MnSrAs [P4/nmm, #129], at 4.5 GPa
functional: r2SCAN meta-GGA
remark: doubtful: the cell isn't fully relaxed
net magnetization: 0.96 μB per atom

Nb3NiO8 [Cm]
functional: OFR2
DOS within ~0.4 eV of EF: 0.291 states/eV per atom
spin polarisation near the Fermi level: -31.67 %
highest spin moment of any atom: 1.586 μB

Ba9Ge4O [I4/m, #87], +1% uniaxial strain along [001]
functional: HSE06 hybrid DFT
calculated direct band gap: 0.514 eV
elastic strain energy: 0.448 meV/atom
uniaxial stress (+ tensile, − compressive): 0.420 GPa

Ti2Co3NiSiGe3 [P1], -1% uniaxial strain along [100]
functional: r2SCAN meta-GGA
DOS within ~0.2 eV of EF: 0.686 states/eV per atom
elastic strain energy: 0.884 meV/atom
uniaxial stress (+ tensile, − compressive): -2.368 GPa

Sc4ZnAuAg6 [I4mm]
functional: PET-OMat-S (machine-learned potential)
volume: 18.8 Å3/atom

Al6Se5S [P3m1, #156], +3% biaxial strain in the (0001) plane
functional: DFT-LDA
electron effective mass: 0.47 m0

Pb2Cd2Se3Te [P3m1, #156]
functional: DFT (PBEsol)
volume: 34.3 Å3/atom

As2S3 [Pnma, #62]
functional: r²SCAN+D3(BJ)
calculated direct band gap: 1.394 eV
measured: As2S3 (phase not stated): smallest direct gap = 2.9 eV (single crystal, 10 K, strong direct-transition edge, optical absorption)

MoZr2Ca [P4/mmm, #123]
functional: PBEsol+SOC
DOS within ~0.2 eV of EF: 0.961 states/eV per atom
average electron speed at the Fermi level: 2.444 10⁵ m/s

LaPt2Zn2 [I4/mmm]
functional: vdW-DF2
volume: 21.4 Å3/atom

Pt4CoAl5 [P4/mmm], on the lattice of Rh4CoAl5
functional: r2SCAN meta-GGA
average nearest-neighbor distance ⟨dNN⟩: 2.540 Å
average distance from the Pt site to the atoms in its nearest-neighbour shell: 2.680 Å

FeTaAs [P-62m, #189]
functional: HSE06 hybrid DFT
remark: doubtful: it relaxed to a cell whose proportions differ from the given one's by over 8%
net magnetization: 0.85 μB per atom

LaScAl2O6 [P4/mmm], at 9 GPa
functional: r²SCAN+rVV10
volume: 9.7 Å3/atom

NiCoZr2Sb2 [P-4m2, #115]
functional: vdW-DF3-opt2
DOS within ~0.2 eV of EF: 0.451 states/eV per atom

WCrB4 [P6/mmm, #191]
functional: MS-PBEl
net magnetization: 0.37 μB per atom

MoNi2Ge2Si4 [C222, #21]
functional: DFT-LDA
DOS within ~0.2 eV of EF: 0.553 states/eV per atom

C6H2B2Cl2S4 [P-1, #2], at 2 GPa
functional: HSE06+D3
volume: 15.5 Å3/atom

PdCaPO6 [P312, #149], -3.6% biaxial strain in the (0001) plane, other dimensions held
functional: HISS
calculated bandgap energy: 0.00 eV

TiWMn4 [P-3m1]
functional: HSE03
calculated bandgap energy: 0.00 eV

W2Ti2HfN5 [R3m, #160]
functional: HSE06 hybrid DFT
DOS within ~0.2 eV of EF: 0.352 states/eV per atom

Fe3N2 [I4/mmm, #139], spins ferromagnetic
functional: vdW-DF
DOS within ~0.4 eV of EF: 0.885 states/eV per atom
spin polarisation near the Fermi level: -21.77 %
highest spin moment of any atom: 2.506 μB

Cd2Mn2SeTe3 [P3m1]
functional: MACE-MPA-0 (machine-learned potential)
incompressibility: 38 GPa

Al3N2As [I-4m2], +0.75% biaxial strain in the (001) plane
functional: r2SCAN meta-GGA
volume: 13.7 Å3/atom

Al4B3As7 [Imm2]
functional: DFT (PBEsol)
remark: without LO-TO splitting
top zone-centre optical mode: 601 cm^-1

Mn2GeSe4 [I-42m, #121]
functional: DFT-LDA
highest spin moment of any atom: 3.484 μB

U3O8 [Cmmm, #65], started as C222
functional: BEEF-vdW
highest spin moment of any atom: 0.779 μB

Ga2Ca5P4 [Cmce, #64]
functional: r2SCAN meta-GGA
crystal density: 2.570 g cm⁻³
average nearest-neighbor distance ⟨dNN⟩: 2.605 Å
unit cell dimension a: 5.623 Å
lattice parameter b: 13.03 Å
length of lattice vector c: 16.36 Å
average distance from the P site to the atoms in its nearest-neighbour shell: 2.458 Å

Ru2Rh4CoCu [C222]
functional: r2SCAN meta-GGA
remark: doubtful: it includes the strain energy of another functional's geometry
heat of formation: 0.12 eV atom⁻¹

GaCoGe [P4/nmm, #129], -1.2% biaxial strain in the (001) plane
functional: rSCAN
net magnetization: 0.19 μB per atom

Ca2IrAlO6 [C2/m]
functional: r2SCAN meta-GGA
DOS within ~0.2 eV of EF: 0.312 states/eV per atom
spin polarisation near the Fermi level: -92.76 %
highest spin moment of any atom: 1.083 μB

Ag7In3 [C2/m]
functional: r2SCAN meta-GGA
heat of formation: -0.04 eV atom⁻¹

Nb3VAs4Te4 [C2]
functional: r2SCAN meta-GGA
unit cell dimension a: 6.554 Å
lattice parameter b: 12.85 Å
length of lattice vector c: 6.556 Å
crystal density: 7.417 g cm⁻³
average nearest-neighbor distance ⟨dNN⟩: 2.708 Å
lattice parameter β (conventional cell): 112.4 degrees